Calculations on LiZnSb (F-43m) (gap: HSE06, wavelength: 2000, thickness: 500) with r²SCAN with spin-orbit coupling, by independent particles and with the shift to HSE06's gap, at 2000 nm yield a n(2000 nm) with SOC (for ħω < direct E_g) of 3.71 and a Δn at 2000 nm (with SOC, for hν < direct E_g) of 0.000.